Crystal  Space group  System  Method  Remark  Result  experimental value
GaAl3SeTe5  Pm, monoclinic  -  DFT-HSE06  -  calculated smallest direct gap 1.129 eV  -
Ca6Se3S2  C2/m  -  SCAN0  doubtful: it includes the strain energy of another functional's geometry  energy of mixing from Ca6S5 and Ca6Se5 in the C2/m structure 6.777 meV/atom  -
SrPbTeO6  P312  -  MACE-MPA-0+D3(BJ) (machine-learned potential)  without LO-TO splitting  highest zone-center phonon frequency 639 cm-1  -
lead cadmium zinc selenide PbCd2ZnSe4  Pm, monoclinic  -1.2% (001) biaxial strain  DFT-HSE06  -  lowest optical phonon at the zone centre (negative if imaginary) 22.00 cm⁻¹  -
yttrium scandium aluminum nitride Y2Sc2AlN5  Immm, orthorhombic  -  DFT-HSE06  -  formation energy -1.68 eV/atom  -
A15 Ta3Sn  -  uniaxial strain ε = -1% along [111]  r2SCAN-L  doubtful: the k-mesh, or the interpolation on it, may be too coarse  energy relative to the unstrained cell -0.152 meV/atom; uniaxial stress, positive in tension 0.212 GPa  -
GeSi3  P2/m  -1.5% biaxial strain in the (010) plane  PET-OMat-S (machine-learned potential)  -  volume 20.7 Å³/atom  -
CaLaPtCu intermetallic  P3m1, trigonal  -  vdW-DF-C09  -  volume 24.2 Å³/atom  -
CsCl-type FeSi  -  (111)-plane biaxial strain: +2%, cell clamped out of plane  MS0  -  density of states within about 0.2 eV of the Fermi level 0.082 states/eV per atom; energy relative to the unstrained cell 13.62 meV/atom; mean in-plane stress, positive in tension 10.50 GPa  -
alpha-LiAlO2  R-3m  -  G0W0+BSE  -  binding energy of the lowest direct exciton 0.873 eV; energy of the lowest bright exciton 8.874 eV; refractive index at 589 nm with excitons 1.771  LiAlO2 (phase not stated): refractive index = 1.624 (at 589 nm, in the basal plane)
potassium copper silver carbide K3Cu2AgC6  C2/m, monoclinic  -  DFT-r2SCAN  -  formation energy 0.20 eV/atom  -
manganese zinc selenide MnZnSe2  P-4m2, tetragonal  -  r2SCAN+SOC  -  net magnetic moment 0.00 μB/atom  -